Computed values

[DFT (PBEsol)] Cd2ZnTe3 (I-4m2), at 1 GPa: a-axis lattice constant = 4.454 angstrom, unit-cell edge length c = 18.97 angstrom, density = 5.938 g/cm³, average nearest-neighbor distance = 2.708 angstrom, d_min(Te–first shell) = 2.639 angstrom, maximum first-shell bond length around tellurium = 2.782 angstrom